First-principles data

Crystal; Symmetry; Case; experiment; Functional; Remark; Result
MgZnGe4O10; Amm2; neutral Ge vacancy (site 2 of 2), 48-atom cell; -; r²SCAN; -; "average outward breathing displacement of the defect's nearest neighbours 0.276 Å; largest displacement of a host atom 1.075 Å"
hafnium zirconium tin oxide (Hf₆ZrSnO₁₆); Amm2; -; -; r²SCAN; -; ΔE_f -3.60 eV per atom
tantalum tungsten nitride (TaWN₂); P3m1; (112̄0) surface, 4.5 Å thin film; -; GGA-PBEsol; -; electron work function 3.54 eV
cadmium magnesium zinc sulfide (CdMgZn₂S₄); P3m1; neutral V_Mg, calculated in a cell of 32 atoms; -; GGA-PBEsol; doubtful: the moment doesn't fit the electron count, so bands are partly filled on this k-mesh; "total spin magnetic moment of the cell 1.448 μ_B; maximum local spin moment 0.200 μ_B"
iron scandium indium sulfide (Fe₂ScIn₃S₈); R3̄m; -; -; GGA-PBEsol; -; total magnetic moment per atom 0.57 μB/atom
zirconium titanium silicide (ZrTiSi₂); P2₁/m; (010) surface, 7.4 Å thin film; -; LDA; -; surface formation energy 2.20 J/m2
MgCdSn2O6; R3; Nb substituting for Sn (site 1 of 2), 1 in 8; -; r²SCAN; -; "lattice parameter along the a axis 5.401 Å; unit-cell parameter c 14.42 Å; mean dopant-site bond length (CN = 6) 2.024 Å; change in average atomic volume 0.546 %"
tin silicide (SnSi₉); R3m; Sb_Sn, 1 in every 4 substituted; -; r²SCAN; -; energy of substitution 0.40 eV
(112̄0) N-phase NaNbO₃ surface; -; 11.0 Å thin film; -; GGA-PBE; -; ionisation energy 6.26 eV
beta-GaSe; P63/mmc; sheet, 1 layer; GaSe (phase not stated): electron affinity = 3.35 eV; r²SCAN+D3(BJ); -; conduction band minimum below the vacuum level 3.60 eV
tin zirconium sulfide (SnZrS₄); -; two-dimensional (2D) nanosheet; -; GGA-PBE; -; conduction band minimum below the vacuum level 6.28 eV
In2GaAlN4; Cm; (010) surface, 5.0 Å film; -; AM05; -; conduction band minimum below the vacuum level 4.42 eV